| crystal | case | functional | remark | change in ionization potential relative to the bare film (from the bulk VBM, averaged over both surfaces) [eV] |
|---|---|---|---|---|
| a free-standing (010) film of 2 cation layers cut from polar orthorhombic (Pca21) HfO2 | polar axis c, with 2 H2O taken up on each face per 26 Å² cell | one-shot HSE06 on r2SCAN+rVV10 orbitals and geometries | not checked against measurements; sensitive to the arrangement of H | -0.48 |